| Formula | Space group | Theory | Remark | Result |
|---|---|---|---|---|
| Cr1 Ni1 O9 P2 Zn1 | No. 62 | r²SCAN+U | - | distance between the nearest phosphorus and oxygen atoms 1.51 angstrom; distance between the nearest chromium and oxygen atoms 1.72 angstrom; distance between the nearest nickel and oxygen atoms 1.98 angstrom; distance between the nearest zinc and oxygen atoms 2.03 angstrom |
| Cs3 Nd2 Sc1 Te6 | No. 12 | HSE | 4f levels left out | calculated band-gap energy 1.77 eV |
| Ag2CuPSe4 | I-4 | r²SCAN | - | V_zz at the Cu nucleus -1.27 ×10²¹ V/m²; Cu-site field-gradient asymmetry parameter 0.00; Cu quadrupolar coupling magnitude 6.78 MHz; highest-frequency Cu NQR line 3.39 MHz; V_zz at the P nucleus 0.108 ×10²¹ V/m²; P-site field-gradient asymmetry parameter 0.00 |
| Cl1 Np1 S2 Tl1 | No. 11 | r²SCAN+rVV10 | - | convex hull distance ΔE_hull 62 meV/atom; cohesive energy (E_coh) 4.48 eV/atom; ρ 6.23 g/cm³; ΔH_f (incl. SOC) -1.498 eV/atom |